First-principles data

| formula | space group | case | functional | remark | result |
|---|---|---|---|---|---|
| Ti2Te3 | P21/m | - | r²SCAN+rVV10 | - | ωp 1.13 eV; vF,rms 1.68 ×10⁵ m/s; resistivity–mean free path product (ρλ) 70.5 ×10⁻¹⁶ Ω m²; ωp,min 0.61 eV; largest principal plasma frequency 1.39 eV; resistivity–mean free path product along the best axis 47.7 ×10⁻¹⁶ Ω m² |
| RhIrPt6 | P4/mmm | 193Ir Mössbauer spectrum | r²SCAN | - | iridium isomer shift referenced to metallic iridium -0.70 mm/s |
| SnIr2Y2 | Immm | - | r²SCAN | - | wavelength at the reflectance minimum 550 nm; dip reflectivity R_dip 41 % |
| ScPtSi3 | P2/m | - | r²SCAN | - | mean Bader basin volume V_Bader of Sc 11.5 Å³; mean Bader basin volume V_Bader of Pt 26.0 Å³; mean Bader basin volume V_Bader of Si 15.6 Å³ |
| PuAgAc2O8 | P-1 | - | r²SCAN | - | μ0M 0.061 T |
| Fe9Nb2Hf | R-3m | - | r²SCAN | - | magnitude of the spin contribution to the hafnium magnetic moment in the presence of SOC 0.42 μ_B; magnitude of the spin contribution to the niobium magnetic moment in the presence of SOC 0.67 μ_B; total spin magnetic moment with spin-orbit coupling 18.58 μB per formula unit |
| Th2N2S | P-3m1 | - | r²SCAN | - | conduction-band effective mass parallel to the ab plane 0.66 m₀; me*[001] 1.0 m₀ |
| PaInTlCl6 | P-31c | - | r²SCAN+rVV10 | - | V/N 34 Å³ per atom |
| Zn2La8Si | C2/m | - | r²SCAN | - | formation energy from the elements -0.2 eV per atom |
| Cr5C2 | C2/c | - | r²SCAN | metallic, and in good metals electrons carry most of the heat | K/G 1.25; longitudinal speed of sound 7.10 km/s; transverse elastic wave velocity vt 4.41 km/s; mean acoustic wave velocity 4.86 km/s; θD 679 K; minimal lattice thermal conductivity (k_min) 2.0 W m⁻¹ K⁻¹ |
| BaCa2Si2 | P21/m | - | r²SCAN | - | interband ε2 at 0.5 eV 9.5; interband ε2 at 0.75 eV 3.7; interband ε2 at 1 eV 3.5; interband ε2 at 1.25 eV 5.4; interband ε2 at 1.5 eV 8.5; interband ε2 at 2 eV 13 |
| CoLiK2H6 | P-3m1 | - | r²SCAN | - | formation energy from the elements -0.4 eV per atom |
| Ca2(SO4)2·H2O | C2 | - | HSE | - | calculated energy gap 7.9 eV |
| La6PdAg | I4/mmm | - | r²SCAN | - | B0 35 GPa |
| Ba2K3F8 | Cmmm | - | HSE | - | calculated energy gap 0.0 eV |
| AuSrBaO3 | C2/m | - | r²SCAN | - | elastic constant C44 23.5 GPa; elastic constant C55 35.8 GPa; elastic constant C66 50.8 GPa; elastic constant C15 28.5 GPa; elastic constant C25 12.8 GPa; elastic constant C35 1.2 GPa |